Computed values

Q: What does GGA-PBEsol give for wurtzite InSb in P63mc (-1.5% biaxial strain in the (0001) plane)?
A: The energy difference ΔE with respect to the unstrained lattice is 4.614 meV atom⁻¹ and the average in-plane stress (tensile positive) is -1.450 GPa.

Q: What does BLYP give for Al2NP in No. 160 (+0.8% uniaxial strain along [1-100])?
A: The energy difference ΔE with respect to the unstrained lattice is 0.424 meV atom⁻¹ and the tension-positive uniaxial stress is 1.106 GPa.

Q: What does MACE-MPA-0 (machine-learned potential) give for FePtPdNi in Pmm2 (+3.6% biaxial strain in the (001) plane, other dimensions held)?
A: The energy difference ΔE with respect to the unstrained lattice is 44.00 meV atom⁻¹ and the average in-plane stress (tensile positive) is 12.95 GPa.

Task: estimate the GGA-PBEsol result for a two-dimensional (2D) nanosheet of CaH2O2 (+1.5% biaxial strain in its plane).
Answer: energy difference ΔE with respect to the unstrained lattice 1.986 meV atom⁻¹ and average in-plane stress σ_2D (+ tensile, − compressive) 0.912 N/m